crystal; symmetry; system; method; remark; ¹⁴N isotropic hyperfine coupling constant [MHz]; ¹⁴N dipolar HFCC A_dip (A∥ = A_iso + 2A_dip) [MHz]
wurtzite AlN; P63mc; Hf on Al's site next to Zr on Al's site, charge +1, spin 1/2, about C1 symmetry, nucleus: N with 3 Al at 1.87 to 1.89 Å and 1 Zr at 2.10 Å, 2.1 Å from the atom with the most spin; r²SCAN on HSE06 geometries; in a test radical the isotropic part was over 25% off the all-electron value; 10.3; 2.04